optB88-vdW run on C2HBr5 (space group No. 62), pressurized to 1.5 GPa finished: m_e* = 1.19 m0
PBEsol run on TiRu3 (space group No. 44) finished: DOS within ~0.2 eV of E_F = 0.963 states/eV per atom, mean Fermi speed = 3.680 10⁵ m/s
SevenNet-l3i5 (machine-learned potential) run on Au3AgIn4 (space group R3) (remark: without LO-TO splitting) finished: highest Γ-point phonon frequency = 128 1/cm
PBEsol run on CaNi2Ga (space group No. 194) finished: bulk modulus K = 72 GPa
rVV10 run on C12H11Cl3CoN6 (space group No. 2), pressurized to 3 GPa (remark: without LO-TO splitting) finished: highest Γ-point phonon frequency = 3189 1/cm
r²SCAN+D3(BJ) run on Mo3TiS7Te (space group No. 6) finished: formation energy per atom = -1.00 eV atom⁻¹
r²SCAN+D3(BJ) run on C18H14O2Se2 (space group P-1), on the lattice of C18H14O2S2 finished: m_h* (harmonic average over directions) = 1.411 m0
PET-OMat-S (machine-learned potential) run on Ni3Cu5 (space group No. 99) finished: single-crystal elastic constant C44 = 98.17 GPa, ν_VRH = 0.324, speed of sound (longitudinal, polycrystalline) = 5.286 km s⁻¹, transverse wave speed c_T in a polycrystalline solid = 2.696 km s⁻¹, Debye temperature from elastic wave velocities = 400.4 K